DFT results

| Compound | System | Functional | Strain-induced change in total energy [meV per atom] | Mean in-plane normal stress in the tension-positive convention [GPa] |
|---|---|---|---|---|
| cubic perovskite potassium tantalate | ε_biax = -2% in the (001) plane | DFT-r2SCAN | 18.17 | -11.60 |